Simulation summary

When Zr$_{4}$AlC$_{2}$As in No. 187 is calculated with DFT (PBEsol), the ρ(300 K) is 36.4 μΩ cm.

When In$_{3}$GaP$_{3}$As in No. 38 is calculated with DFT (PBEsol), the cell volume per atom is 24.7 A^3/atom.

When TaIrGe in F-43m is calculated with HISS, the calculated E$_{g}$^dir is 2.934 eV.

We ran MN15 on ordered Ga$_{0.5}$Al$_{0.5}$N in No. 156 and found that its calculated band gap is 5.99 eV.